DFT results

| Crystal | Case | Theory | Remark | Result |
|---|---|---|---|---|
| regular Si-Si bonding site near the interface of Si(001) with Si₄O₅N₂ | Si side of interface 1, d = 1.0 Å | TASK | one site in one model; one charge is only metastable; the same calculation in HSE06 missed its lab check | (+2/0) charge transition level above the Si VBM -1.04 eV |
| electron-induced dipolar dissociation of gaseous HfF₃Cl into Cl⁻ and HfF₃⁺ | - | B2GP-PLYP-D3(BJ)//ωB97X-D3(BJ) | not checked against measurements | thermochemical threshold at 0 K 9.85 eV |